Computed values

Formula; Space group; System; Functional; Remark; Result; lab value
Pd3ZnIn2 intermetallic; P4/mmm; -; SevenNet-l3i5 (machine-learned potential); doubtful: it relaxed to a cell whose proportions differ from the given one's by over 8%; volume 17.0 Å^3/atom; -
Nb2V3Fe intermetallic; P63/mmc; (10-10)-oriented surface, slab thickness = 12.9 Å; DFT-PBEsol; -; surface formation energy 2.96 J m-2; -
barium calcium silicide (Ba11CaSi24); R-3m; -; DFT-r2SCAN; -; average DOS within approximately ±0.4 eV of the Fermi level 0.522 states/eV per atom; -
InAl2NP2; Imm2; (100) surface, 9.4 Å film; DFT-r2SCAN; -; surface formation energy 1.01 J m-2; -
IrCo5 intermetallic; Cm; -; vdW-DF-cx; -; calculated bandgap energy 0.00 eV; -
Li4Ca3Si2N6; C2/m; V_Ca (q = 0) (12-fold site), periodic cell with 30 atoms; DFT-HSE06; -; "calculated largest energy gap near the Fermi level 2.704 eV; net magnetic moment of the simulation cell (spin only) 2 μ_B; largest on-site spin moment 0.235 μ_B"; -
potassium zinc antimonide (KZnSb); P-6m2; V_Zn (q = 0), 24-atom cell, μi = μi(pure element); DFT-PBEsol; doubtful; formation enthalpy 1.19 eV; -
Cs4Co2SeS3F2; Cm; -; DFT-PBEsol; -; E_form -1.26 eV/atom; -
scandium silver tin sulfide (ScAgSnS4); Imma; -; DFT (LDA); -; calculated gap between the highest occupied and lowest unoccupied levels 0.000 eV; -
CoPd2 intermetallic; Immm; (001)-oriented surface, slab thickness = 12.1 Å; DFT-PBEsol; -; "average DOS within approximately ±0.2 eV of the Fermi level 1.086 states/eV per atom; spin polarization near EF -74.69 %; largest on-site spin moment 2.059 μ_B"; -
Pt7Cu5 intermetallic; P4mm; -; DFT-PBEsol; -; bulk modulus B0 235 GPa; -
ordered Ge3.5Si2.5C; R3m; Sn_Ge (site 7 of 7), sublattice concentration 1/21; DFT-r2SCAN; -; substitution energy E_sub 0.99 eV; -
La2CuGa4Al3 intermetallic; C222; Fe_Al (5-fold site), sublattice concentration 1/9; HISS; -; "average DOS within approximately ±0.4 eV of the Fermi level 0.209 states/eV per atom; spin polarization near EF 2.45 %; net magnetic moment of the simulation cell (spin only) 2.687 μ_B; largest on-site spin moment 2.805 μ_B"; -
Cd4HgS4Se; Imm2; (010) surface, 6.3 Å film; PET-MAD-S 1.6 (machine-learned potential); -; surface formation energy 0.43 J m-2; -
corundum-type gallium sesquioxide; -; As_O, sublattice concentration 1/24; DD-RSH-CAM; -; "calculated largest energy gap near the Fermi level 2.605 eV; calculated gap between the highest occupied and lowest unoccupied levels 2.605 eV; net magnetic moment of the simulation cell (spin only) 1 μ_B; largest on-site spin moment 0.340 μ_B"; undoped Ga2O3 (α, corundum, R-3c): band gap 5.1 eV
tantalum vanadium nitride (TaV2N); C2/m; (001)-oriented surface, slab thickness = 11.3 Å; DFT-PBEsol; -; surface formation energy 3.81 J m-2; -
Co2AlSi2; P-3m1; Sc substituting for Al, 1 in 9; DFT (LDA); -; average DOS within approximately ±0.4 eV of the Fermi level 0.355 states/eV per atom; -
Y4Co4Ga intermetallic; C2/m; (010)-oriented surface, slab thickness = 6.0 Å; HISS; doubtful; work function Φ 3.48 eV; -
ScPdAu4; C2/m; (010) surface, 8.6 Å film; DFT-HSE06; doubtful: it includes the strain energy of another functional's geometry; surface formation energy 1.18 J m-2; -
Zr4TiIn3; I4/mmm; (100) surface, 4.3 Å film; HSE03; -; average DOS within approximately ±0.2 eV of the Fermi level 0.992 states/eV per atom; -
ordered Cs0.25Rb0.75Se3; P1; -; DFT-HSE06; -; E_form -0.58 eV/atom; -
Ru4Ir4Co intermetallic; -; slab cut parallel to the (100) plane, thickness ≈ 8 Å, indices referred to the ordered cell; DFT-r2SCAN; -; magnetic moment per atom 0.32 μ_B/atom; -
elpasolite-type K2LiFeF6; Fm-3m; Br substituting for F, 1 in 24; DFT-HSE06; -; substitution energy E_sub 3.47 eV; -
barium molybdenum fluoride (BaMo2F8); Immm; (010)-oriented surface, slab thickness = 8.3 Å; DFT-HSE06; not the ground state; largest on-site spin moment 1.934 μ_B; -